Simulation summary

hydroxylated m-ZrO2(-111) at a bridging OH coverage of 4.5 nm⁻², Cl atom (in Cl2HSi; bonded to Si, and to Zr of the surface) of reacted SiHCl3 (split into Cl2HSi (on O and Zr) and Cl (on Zr)), surface concentration Γ = 0.75 nm⁻²
functional: PBEsol ΔSCF on r2SCAN+rVV10 geometries
remark: not checked against measurements; other products may be lower
Cl 2p3/2 core-electron binding energy shift (ΔCEBE) relative to Cl bound to Si in an isolated SiHCl3 molecule: -2.76 eV

bare NiSi (010) substrate (Pnma axes, b < a, c), Cl atom (bonded to Zr, and to Ni of the surface) of intact adsorbed ZrCl4, surface concentration Γ = 0.89 nm⁻²
functional: PBEsol ΔSCF on r2SCAN+rVV10 geometries
remark: not checked against measurements; the thin slab distorts; the surface is metastable, as it has a lower form; a bond of the surface opens
BE(Cl 2p3/2) + Φ(adsorbate-free surface) − BE(Cl 2p3/2, Cl bonded to Zr in ZrCl4 gas): -2.65 eV

(2×2)-O_hcp/Ru(0001) at θ_O = 0.25, Cl atom (bonded to B, and to Ru of the surface) of intact adsorbed BCl3, surface concentration Γ = 0.99 nm⁻²
functional: PBEsol ΔSCF on r2SCAN+rVV10 geometries
remark: not checked against measurements; at best metastable, as a reacted form is lower
BE(Cl 2p3/2) + Φ(adsorbate-free surface) − BE(Cl 2p3/2, Cl bonded to B in BCl3 gas): -2.54 eV

bare (0001)-oriented β-Si3N4 surface, Cl atom (bonded to Hf, and to Si of the surface; one of 3 alike) of intact adsorbed HfCl4, surface concentration Γ = 0.67 nm⁻²
functional: r2SCAN ΔSCF on r2SCAN+rVV10 geometries
remark: not checked against measurements; the surface is metastable, as it has a lower form; partly dissociated, with a bond stretched by over 18%
Cl 2p3/2 core-electron binding energy shift (ΔCEBE) relative to Cl bound to Hf in an isolated HfCl4 molecule: -0.79 eV
initial-state contribution to the chlorine 2p3/2 chemical shift from chlorine bonded to hafnium in HfCl4 vapour: 0.40 eV
Cl 2p3/2 core-level shift minus its initial-state part, relative to Cl bonded to Hf in gas-phase HfCl4: -1.19 eV

Si(100)-(2×1) with every dimer capped by one NH2 and one H, the NH2 groups aligned on one side of the row, Cl atom (bonded to Mo; one of 2 alike) of intact adsorbed MoO2Cl2, surface concentration Γ = 0.85 nm⁻²
functional: HSE06 ΔSCF on r2SCAN+rVV10 geometries
remark: not checked against measurements; at best metastable, as a reacted form is lower
Cl 2p3/2 core-electron binding energy shift (ΔCEBE) relative to Cl bound to Mo in an isolated MoO2Cl2 molecule: -4.02 eV

bare monoclinic HfO2(-111), Cl atom (in Cl3Si; bonded to Si, and to Hf of the surface; one of 2 alike) of reacted SiCl4 (split into Cl3Si (on Hf and O) and Cl (on Hf)), coverage 0.76 per nm²
functional: HSE06 ΔSCF on r2SCAN+rVV10 geometries
remark: not checked against measurements; other products may be lower
Cl 2p3/2 core-electron binding energy shift (ΔCEBE) relative to Cl bound to Si in an isolated SiCl4 molecule: -0.92 eV

clean CoSi2(111) surface with Si–Co–Si trilayer termination, Cl atom (bonded to Ta; Cl-Ta 2.36 Å) of intact adsorbed TaCl5, surface concentration Γ = 0.91 nm⁻²
functional: r2SCAN ΔSCF on r2SCAN+rVV10 geometries
remark: not checked against measurements; at best metastable, as a reacted form is lower; a charge-transfer final state, so the main line may lie higher
Cl 2p3/2 BE shift (adsorbate-free surface's work function added, ref. Ta-bound Cl in TaCl5 gas, 2.27 Å from its non-H neighbor): -3.24 eV
final-state (screening) part of the Cl 2p3/2 shift (relative to Cl bonded to Ta in gaseous TaCl5, 2.27 Å from its heavy neighbour, after adding the adsorbate-free surface's work function): -2.06 eV

hydroxylated α-Al2O3(0001), with 15.3 bridging OH per nm², Cl atom (in Cl3Ti; bonded to Ti; accepting an H bond from O; Cl-Ti 2.34 Å) of the adsorbed product of the step O-H* + TiCl4 → O-TiCl3* + HCl, coverage 0.73 per nm²
functional: HSE06 ΔSCF on r2SCAN+rVV10 geometries
remark: not checked against measurements; the product may have lower forms
Cl 2p3/2 core-electron binding energy shift (ΔCEBE) relative to Cl bound to Ti in an isolated TiCl4 molecule: -4.02 eV